| crystal | system | functional | remark | transition-state Bader charge of the reacting Ru atom [e] | transition-state Bader charge of the reacting Hf atom [e] | transition-state Bader charge of the reacting Cl atom [e] |
|---|---|---|---|---|---|---|
| clean Ru(0001) | reaction HfCpCl3 → Hf(C5H5)Cl2* + Cl* (HfCpCl3 = trichloro(cyclopentadienyl)hafnium) at a full inhibitor layer of acetylacetone (enol) (bound by Hacac → C5H7O2* + ½ H2; 2.5 per nm²), less one molecule per cell,, 1.57 nm² cell | r2SCAN+rVV10 | an unconfirmed saddle; the inhibitors move aside, over an unknown barrier | -0.17 | 2.22 | -0.57 |